{"compound": "Si(100)-(2×1), with one H on each dimer atom", "system": "C atom (in C9H17N2Zr; bonded to 3 H and N; one of 4 alike) of the adsorbed product of the step Si-H* + ZrCp(NMe2)3 → Si-Zr(C5H5)(NMe2)2* + HNMe2, coverage 0.85 per nm²", "method": "PBEsol ΔSCF on r2SCAN+rVV10 geometries", "remark": "its lab check passed, but had no case like this; the product may have lower forms", "C 1s binding energy (referenced to the vacuum level of the adsorbate-free surface, calibrated to one measured line) [eV]": 290.52}
{"compound": "hydroxylated α-Al2O3(0001) surface with 15.3 bridging OH groups per nm²", "system": "C atom (in C4H13AlN; bonded to 3 H and N; one of 2 alike) of the adsorbed product of the step O-H* + AlH3(NEtMe2) → O-AlH2(NEtMe2)* + H2, coverage 0.73 per nm²", "method": "HSE06 ΔSCF on r2SCAN+rVV10 geometries", "remark": "its lab check passed, but had no case like this; the product may have lower forms", "C 1s binding energy (referenced to the vacuum level of the adsorbate-free surface, calibrated to one measured line) [eV]": 290.20}